Simulation summary

Crystal  Symmetry  System  Theory  Remark  Result
Al2GaInS6  Cm  -  MACE-MPA-0 (machine-learned potential)  -  polycrystalline shear modulus in the Voigt-Reuss-Hill approximation 28.42 GPa; polycrystalline Young's modulus (Hill) 74.37 GPa; Poisson's ratio (Hill) 0.308; aggregate compressional wave velocity VP 5.449 km s⁻¹; S-wave velocity of the polycrystalline material 2.869 km s⁻¹; elastic Debye temperature θD 347.8 K
Ga5InP5Sb  P3m1  -  MACE-MPA-0 (machine-learned potential)  -  frequency of the lowest Γ-point optical mode (negative values denote imaginary frequencies) 36.64 cm^-1
PbTh  R-3m  -  r2SCAN+SOC  doubtful  density of states N(E) averaged over approximately EF ± 0.2 eV 0.698 states/eV per atom
Cs2O  R-3m  -3% biaxial strain in the (0001) plane  DFT (LDA)  doubtful  mean high-frequency relative permittivity 4.941